Simulation summary

Formula  Symmetry  Theory  Remark  Result
MgCu5Al7 intermetallic  Imm2  r²SCAN  -  elastic constant (C11) 191 GPa; elastic constant (C12) 76.6 GPa; elastic constant (C13) 64.1 GPa; elastic constant (C22) 186 GPa; elastic constant (C23) 75.2 GPa; elastic constant (C33) 210 GPa
CuPd2Te6 (copper palladium telluride)  P-31m  r2SCAN+rVV10  -  elastic constant (C11) 122 GPa; elastic constant (C12) 48.5 GPa; elastic constant (C13) 47.1 GPa; elastic constant (C33) 85.0 GPa; elastic constant (C44) 19.9 GPa; elastic constant (C15) 9.5 GPa
Ba2GdCl7 (barium gadolinium chloride)  P21/c  r2SCAN+rVV10  -  elastic constant (C46) 1.7 GPa
C10H8O5  P-1  r2SCAN+rVV10  -  elastic constant (C24) -8.8 GPa; elastic constant (C25) -6.0 GPa; elastic constant (C26) 13.4 GPa; elastic constant (C34) 5.9 GPa; elastic constant (C35) -6.0 GPa; elastic constant (C36) -5.2 GPa
Mn2CoGe (manganese cobalt germanide)  P4/mmm  r²SCAN  -  elastic constant (C11) 238 GPa; elastic constant (C12) 42.4 GPa; elastic constant (C13) 118 GPa; elastic constant (C33) 158 GPa; elastic constant (C44) 115 GPa; elastic constant (C66) 44.2 GPa
K3PdF6 (potassium palladium fluoride)  P21/c  r²SCAN  -  elastic constant (C46) -1.2 GPa
Ca2LuRuO6  P21/c  r²SCAN  -  elastic constant (C46) 5.5 GPa
Ba2AgSn3 intermetallic  Fmmm  r²SCAN  -  elastic constant (C44) 20.4 GPa; elastic constant (C55) 29.9 GPa; elastic constant (C66) 22.1 GPa
Nb5O9 (niobium oxide)  P-1  r²SCAN  -  elastic constant (C11) 223 GPa; elastic constant (C12) 147 GPa; elastic constant (C13) 151 GPa; elastic constant (C22) 317 GPa; elastic constant (C23) 151 GPa; elastic constant (C33) 349 GPa
Sc4C3 (scandium carbide)  I-43d  r²SCAN  -  elastic constant (C11) 223 GPa; elastic constant (C12) 66.4 GPa; elastic constant (C44) 65.5 GPa
Y2AuGa3 intermetallic  Cm  r²SCAN  -  elastic constant (C44) 61.3 GPa; elastic constant (C55) 40.3 GPa; elastic constant (C66) 63.2 GPa; elastic constant (C15) 9.0 GPa; elastic constant (C25) 13.4 GPa; elastic constant (C35) 11.9 GPa
Sc3Cu2Zn4 intermetallic  C2/m  r²SCAN  -  elastic constant (C11) 149 GPa; elastic constant (C12) 60.4 GPa; elastic constant (C13) 66.6 GPa; elastic constant (C22) 192 GPa; elastic constant (C23) 58.1 GPa; elastic constant (C33) 137 GPa
C9H24Cl2N2O  P-1  r2SCAN+rVV10  -  elastic constant (C11) 18.7 GPa; elastic constant (C12) 13.7 GPa; elastic constant (C13) 7.3 GPa; elastic constant (C22) 22.8 GPa; elastic constant (C23) 5.8 GPa; elastic constant (C33) 23.9 GPa
C7H5AlCl2O2  P-1  r2SCAN+rVV10  -  elastic constant (C44) 4.9 GPa; elastic constant (C55) 2.0 GPa; elastic constant (C66) 4.7 GPa; elastic constant (C14) 0.7 GPa; elastic constant (C15) -0.3 GPa; elastic constant (C16) 2.3 GPa
Y2Bi2O (yttrium bismuth oxide)  C2/m  r2SCAN+rVV10  -  elastic constant (C44) 42.5 GPa; elastic constant (C55) 21.1 GPa; elastic constant (C66) 35.4 GPa; elastic constant (C15) -3.6 GPa; elastic constant (C25) -15.6 GPa; elastic constant (C35) -3.8 GPa
YMgRhPd  F-43m  r²SCAN  elastically unstable  elastic constant (C11) 102 GPa; elastic constant (C12) 111 GPa; elastic constant (C44) 40.9 GPa
ordered Cs2Sn0.5Ge0.5S3  Cm  r2SCAN+rVV10  -  elastic constant (C11) 29.5 GPa; elastic constant (C12) 5.6 GPa; elastic constant (C13) 13.9 GPa; elastic constant (C22) 38.4 GPa; elastic constant (C23) 7.8 GPa; elastic constant (C33) 39.6 GPa
divanadium pentoxide  Cmcm  r2SCAN+rVV10  elastically unstable  elastic constant (C44) 15.2 GPa; elastic constant (C55) 42.7 GPa; elastic constant (C66) -9.0 GPa
Ba2In3Sn2  C2/m  r²SCAN  -  elastic constant (C46) -6.3 GPa
CsRbGeS3  C2/m  r2SCAN+rVV10  -  elastic constant (C11) 36.4 GPa; elastic constant (C12) 6.2 GPa; elastic constant (C13) 14.5 GPa; elastic constant (C22) 42.0 GPa; elastic constant (C23) 7.6 GPa; elastic constant (C33) 41.4 GPa
Pt2Au3  R-3m  r²SCAN  -  elastic constant (C11) 280 GPa; elastic constant (C12) 161 GPa; elastic constant (C13) 162 GPa; elastic constant (C33) 261 GPa; elastic constant (C44) 26.1 GPa; elastic constant (C14) -10.2 GPa
Ca3Cr3N5 (calcium chromium nitride)  P-1  r²SCAN  -  elastic constant (C44) 59.9 GPa; elastic constant (C55) 56.1 GPa; elastic constant (C66) 54.7 GPa; elastic constant (C14) -12.3 GPa; elastic constant (C15) -1.3 GPa; elastic constant (C16) -8.1 GPa
Y10NiCd3  P63/mmc  r²SCAN  -  elastic constant (C11) 88.0 GPa; elastic constant (C12) 30.0 GPa; elastic constant (C13) 34.8 GPa; elastic constant (C33) 102 GPa; elastic constant (C44) 26.5 GPa
Hf2ZrIrN (hafnium zirconium iridium nitride)  Cmcm  r²SCAN  -  elastic constant (C11) 270 GPa; elastic constant (C12) 156 GPa; elastic constant (C13) 137 GPa; elastic constant (C22) 288 GPa; elastic constant (C23) 135 GPa; elastic constant (C33) 331 GPa
FePd2 intermetallic  Immm  r²SCAN  -  elastic constant (C44) 101 GPa; elastic constant (C55) 53.6 GPa; elastic constant (C66) 102 GPa
La3Ir2Ga4 intermetallic  C2/m  r²SCAN  -  elastic constant (C44) 36.9 GPa; elastic constant (C55) 23.2 GPa; elastic constant (C66) 24.1 GPa; elastic constant (C15) -20.2 GPa; elastic constant (C25) -15.3 GPa; elastic constant (C35) -11.5 GPa
zirconium pyroarsenate  C2/c  r²SCAN  -  elastic constant (C46) 20.2 GPa
YFe2Ni  R-3m  r²SCAN  -  elastic constant (C11) 174 GPa; elastic constant (C12) 61.5 GPa; elastic constant (C13) 83.7 GPa; elastic constant (C33) 205 GPa; elastic constant (C44) 37.8 GPa; elastic constant (C14) 10.4 GPa
CuAuO2 (copper gold oxide)  R-3m  r²SCAN  -  elastic constant (C11) 212 GPa; elastic constant (C12) 114 GPa; elastic constant (C13) 128 GPa; elastic constant (C33) 488 GPa; elastic constant (C44) 32.3 GPa; elastic constant (C14) 1.6 GPa
SrTiRhP2 (strontium titanium rhodium phosphide)  I-4m2  r²SCAN  -  elastic constant (C11) 145 GPa; elastic constant (C12) 71.6 GPa; elastic constant (C13) 56.5 GPa; elastic constant (C33) 95.2 GPa; elastic constant (C44) 24.5 GPa; elastic constant (C66) 42.7 GPa
La2Pd7Al12 intermetallic  P-6  r²SCAN  -  elastic constant (C11) 175 GPa; elastic constant (C12) 95.8 GPa; elastic constant (C13) 76.3 GPa; elastic constant (C33) 225 GPa; elastic constant (C44) 52.2 GPa
Y4RuPt intermetallic  C2/c  r²SCAN  -  elastic constant (C44) 13.1 GPa; elastic constant (C55) 27.8 GPa; elastic constant (C66) 0.4 GPa; elastic constant (C15) 2.7 GPa; elastic constant (C25) 10.4 GPa; elastic constant (C35) -4.3 GPa